First-principles data

[rMS-RPBEl] monoclinic InGaTe3 in P21/c, No. 14, (0 0 1) face, 22.1-Å-thick slab: ionization potential = 5.09 eV
[HSE06] Sn5GeSe6 in C2/m, (010) surface, 12.5 Å film: ionization potential = 4.80 eV
[LDA] orthorhombic Ca2SnO4 in Pbam, No. 55, (1 0 0) face, 14.3-Å-thick slab: ionization potential = 5.91 eV
[PBEsol] ordered W0.6Mo0.4S2, neutral W on the Mo site (WMo) (site 1 of 2) in a sheet, calculated in a cell of 30 atoms: ionization potential = 5.81 eV
[r2SCAN] Li2PbF6 in P-31m, (11-20) surface, 5.0 Å film: ionization potential = 9.18 eV
[HSE06] hexagonal CsNiI3 in P63/mmc, No. 194, (10-10) face, 6.8-Å-thick slab (remark: not the ground state): ionization potential = 5.52 eV
[r2SCAN] orthorhombic Ca3Cu2O5 in Immm, No. 71, (0 1 0) face, 5.7-Å-thick slab: ionization potential = 3.89 eV
[HSE06] HgF2 in Fm-3m, (110) surface, 3.9 Å film: ionization potential = 8.73 eV
[r2SCAN+D3(BJ)-ATM] cubic Cs2TlRuF6 in Fm-3m, No. 225, (1 1 0) face, 13.0-Å-thick slab: ionization potential = 3.94 eV
[HSE06] tetragonal LiTlSe2 in I-42d, No. 122, (1 1 0) face, 8.4-Å-thick slab: ionization potential = 6.49 eV
[HSE06] monoclinic V3S4 in C2/m, No. 12, (0 1 0) face, 6.4-Å-thick slab (remark: not the ground state): ionization potential = 5.66 eV
[HISS] monoclinic Sr2ZrSnO6 in P21/c, No. 14, (0 1 0) face, 11.5-Å-thick slab: ionization potential = 7.55 eV